1. La12Cu5Al (Immm): r2SCAN meta-GGA minimum Cu–Cu interatomic distance 2.55 Å, minimum La–Cu interatomic distance 2.95 Å, minimum La–Al interatomic distance 3.44 Å